Simulation summary

According to r²SCAN, C_i near the SiO2/4H-SiC(0001) and (000-1) interfaces (structure model 3) (0.9 Å into the amorphous SiO2 from interface 1, the Si face, (0001), of 4H-SiC against SiO2, bonded to 1 C + 1 H at charge +2, bonded to 1 C + 1 H + 1 Si at charge -2) (remark: one site in one model; one charge is only metastable; the defect moves or rebonds away from this site; the same calculation in HSE06 missed its lab check) has a transition level above valence band of 4H-SiC (+2/+1) of -0.01 eV, a transition level above valence band of 4H-SiC (0/-1) of 2.93 eV and a transition level above valence band of 4H-SiC (-1/-2) of 3.31 eV.